compound	space group	theory	result
Heusler GaTaCo₂	-	r2SCAN	site-resolved magnetic moment (Co) 1.16 μB; site-resolved magnetic moment (Ta) -0.09 μB
PtPd₂Co	P4mm	r2SCAN	site-resolved magnetic moment (Co) 2.27 μB; site-resolved magnetic moment (Pt) 0.36 μB